ordered LaCuGe$_{0.5}$Sn$_{0.5}$ [#187] by r2SCAN => formation energy per atom -0.69 eV atom⁻¹
CaRh$_{2}$GaGe [#107] by r2SCAN => bulk resistivity at room temperature 16.9 μΩ·cm
L12 TiPd$_{3}$, +1.5% biaxial strain in the (111) plane, other dimensions held by MEAM (force field) => lowest q = 0 optical phonon frequency ν$_{opt}$ (minus sign if imaginary) 121.9 cm^-1
Re$_{3}$Se$_{4}$Te$_{2}$ [#164] by PBEsol+SOC => near-Fermi-level density of states (DOS, window half-width ≈ 0.2 eV) 1.062 states/eV per atom, maximum absolute site-resolved orbital moment m$_{orb}$ 0.253 μ_B